Computed values

Within r²SCAN+rVV10, the band of the Hf-O stretch of OH bonded to Hf (one mode per cell) at the reacting site after the step Hf-O-H* + ZnEt2 → Hf-O-ZnEt* + C2H6 (earlier: HfCl4 binds at O-H and loses Cl as HCl, then H2O replaces the grafted group's Cl with OH, releasing HCl (three times)) on hydroxylated α-cristobalite SiO2(101) (single silanols, 4.9 OH/nm²) (1.6 nm² per periodic cell) (remark: the product may have lower forms; less sure, as it couples to atoms that were held) is found to have a share of the named motion in the band of 50 %.